A (100)-oriented surface of yttrium gallium oxide (Y4Ga2O) in I4/mmm (9.0 Å thin film) was studied in r²SCAN (remark: doubtful: the cells may differ in a second way, such as a distortion that only some of them made, so their differences needn't come from the stated change), where its work function equals 2.8 eV.
Within r²SCAN, a (010)-oriented surface of Rh-Cu-Al compound Rh2CuAl8 in C2/m (13.6 Å thin film) is found to have a work function of 4.4 eV.
Within GGA-PBEsol, a (100)-oriented slab of ordered Mn2Ga0.5Al0.5 (t_film ≈ 8 Å, surface ∥ parent {110}_tet, Cd replacing the outermost Al) (remark: doubtful) is found to have a work function of 4.8 eV.
Within r2SCAN+D3(BJ)-ATM, a (001)-oriented surface of Y-Cu compound YCu4 in I4/mmm (8.9 Å thin film) is found to have a work function of 3.5 eV.
Within SCAN+rVV10, the ordered Mg0.5Zn0.5La(110) surface in Fm-3m (13.4 Å thin film) is found to have a work function of 3.4 eV.
A (001)-oriented surface of rubidium copper telluride (RbCuTe3) in C2/c (11.5 Å thin film) was studied in r²SCAN (remark: doubtful), where its work function equals 4.9 eV.
A (0001)-oriented slab of Rh-Ni compound Rh2Ni3 (~10 Å thick ({111} of the parent cubic lattice)) was studied in HSE, where its work function equals 4.3 eV.
Within HSE, the Ti3VC2Sb2(11-20) surface in P3m1 (4.8 Å thin film) is found to have a work function of 4.1 eV.
Within optB88-vdW, the (110) surface of TaRhCuGa in F-43m (8.6 Å film) is found to have a work function of 4.9 eV.
Within HSE, a 2D sheet of platinum vanadium telluride (PtV2Te6) is found to have a work function of 5.3 eV.
A (110)-oriented surface of La-Cu-Zn compound La4CuZn in P4/mmm (5.2 Å thin film) was studied in HSE, where its work function equals 2.8 eV.
The (100) surface of ScZrTi2P2 in I4mm (7.3 Å film) was studied in N12, where its work function equals 3.3 eV.
A (100)-oriented surface of Cr-Fe-Co compound CrFeCo2 in I-4m2 (3.5 Å thin film) was studied in HSEsol (remark: doubtful), where its work function equals 4.2 eV.
A neutral missing S atom (Va_S) (next to 1 Mo and 2 V) in a sheet of molybdenum vanadium sulfide (MoVS4) (cell size N_atoms = 36) was studied in DFT-LDA, where its work function equals 5.9 eV.
A (11-20)-oriented surface of Ag-Cu compound Ag3Cu in R-3m (12.7 Å thin film) was studied in r2SCAN+SOC, where its work function equals 4.1 eV.
Within r²SCAN, the (100) surface of Ir2Zn2B in P4/mbm (8.5 Å film) is found to have a work function of 4.3 eV.